DFT results

When the aqueous cleavage of the Si-C bond of Si(OH)3-CH2SiH3 (a cluster model of SiC or SiCO) by HF2⁻ (4 further explicit waters, etchant at 1 mol/L, associative path) is calculated with ωB97M-V/SMD//B3LYP-D4 (remark: this method missed its lab check; the change with temperature is unreliable), the effective activation Gibbs energy at 80 °C (maximum rise above the lowest preceding minimum, reactants included) is 153.8 kJ/mol and the log10 of the Eyring rate constant per bond (s⁻¹) at 80 °C and 1 M etchant is -9.9.

We ran HSE06 on r2SCAN geometries on an O atom (bonded to 3 Ga; 2.45 Å from the defect) at an O vacancy holding two H (charge 0; as two H on metals; the missing O was bonded to 2 Ga and 1 Zn; nearest metals Ga at 1.8 Å, Zn at 1.9 Å, Ga at 2.2 Å, Zn at 3.2 Å and Ga at 3.2 Å) in amorphous Ga-Zn-O with Ga:Zn = 1:1 (remark: such values missed their lab check; a learned potential made the glass) and found that its ¹⁷O C_Q is 6.58 MHz.

We ran transition-state theory on ωB97M-V//r2SCAN+rVV10 on the reaction OH* + imidazole → N2C3H3* + H2O on amorphous Al2O3 surface bearing 7.2 OH groups per nm² (1.11 nm² supercell, gas pressure 10 Pa) (remark: not checked against measurements; one patch of a glass that a learned potential made; other bonds change too; the slab has a lower form) and found that its k_B T² d ln k_des/dT for the gaseous product at 250 °C is 0.89 eV and its 250 °C desorption rate constant of the gaseous product, as log10(k/s⁻¹) is 7.9.

We ran transition-state theory on rev-vdW-DF2//r2SCAN+rVV10 on (cyclopentadienyl)tris(dimethylamido)zirconium adsorbed on a full inhibitor layer of aniline (bound by aniline → C6H6N* + ½ H2; 2.0 per nm²), less one molecule per cell, on clean W(110) (1.48 nm² supercell, gas pressure 10 Pa) (remark: not checked against measurements; with estimated vibrations) and found that its log10 of the equilibrium site occupancy (fraction of sites) by the intact molecule at 250 °C, neglecting reactions is -7.3.

When wurtzite GaN alloyed with Zn and W at 25% and 8.33% of the cation sites, respectively (stress-free, Ga32Zn12W4N48 SQS supercell, one configuration) is calculated with r2SCAN+rVV10, the volume per cation site is 23.46 Å3, the ratio of the c to the a lattice parameter is 1.621 and the mean internal coordinate u is 0.3758.

We ran B2GP-PLYP-D3(BJ)//ωB97X-D3(BJ) on the gas-phase dissociative electron attachment e⁻ + ZnH(SiMe3) → ZnH⁻ + SiMe3 (remark: not checked against measurements) and found that its thermochemical threshold E_th(0 K) is 2.13 eV.

We ran DFT-r2SCAN on interstitial H in amorphous InGaZnO4 (cooling rate of 3 × 10¹² K/s) (H attached to In at a distance of 1.82 Å, q = -1, no O closer to H than the one at 2.57 Å) (remark: a learned potential made the glass; this method's wavenumbers just missed their lab check) and found that its maximum harmonic vibrational wavenumber of H is 1430 cm⁻¹ and its Bader charge of H is -0.44 e.

We ran harmonic transition-state theory on RPBE//rev-vdW-DF2 on the dissociation step *C2H5 → *CH3 + *CH2 on the (0001) facet of Co and found that its log10(k_f/s⁻¹) at 200 °C is 2.3, its log10(k_f/s⁻¹) at 300 °C is 4.3, its log10(k_f/s⁻¹) at 400 °C is 5.7 and its log10 of the site-normalized backward rate constant in s⁻¹ at unit coverages, 300 °C is 5.1.

We ran transition-state theory on r2SCAN-D4//PBE0-D3(BJ) on the gas-phase reaction AlH2(NHtBu) → AlH + tBuNH2 (remark: not checked against measurements) and found that its log10 k_uni (s⁻¹) in the high-pressure limit at 200 °C is -15.9, its log10 k_uni (s⁻¹) in the high-pressure limit at 300 °C is -10.7 and its log10 k_uni (s⁻¹) in the high-pressure limit at 400 °C is -7.1.

When perovskite-type SrTiO3 ((110) film at 0% biaxial strain, space group Cm, pseudocubic axes a ≤ b, single domain at 0 K and fixed strain) is calculated with DFT (LDA) (remark: the same calculation in r2SCAN+rVV10 missed its lab check; functionals disagree on how polar it is; the cell is polar, so this may be a frozen ferroelectric's response; its symmetry isn't settled; r2SCAN+rVV10 missed a lab check of how strain shifts anatase's soft mode; omits the quantum motion that keeps real SrTiO3 non-polar), the electric-field-induced polarisation at 1 MV/cm along the softer of the two film-normal directions is 21.10 μC/cm² and the energy-storage density W at 1 MV/cm normal to the film in the softer sense is 7.86 J/cm³.

When gaseous GaMe2(vinyl)⁻ (doublet, anion of: dimethyl(vinyl)gallium) is calculated with ωB97X-D3(BJ) (remark: the ion is at best metastable), the zero-point energy is 3.025 eV.

When the gas-phase reaction AsH2(NiPr2) → AsH2 + NiPr2 is calculated with a collision-limit estimate on PBE0-D3(BJ) (remark: not checked against measurements), the log₁₀ of the upper-bound high-pressure-limit rate coefficient in s⁻¹ at 200 °C is -3.5, the log₁₀ of the upper-bound high-pressure-limit rate coefficient in s⁻¹ at 300 °C is 0.4 and the log₁₀ of the upper-bound high-pressure-limit rate coefficient in s⁻¹ at 400 °C is 3.1.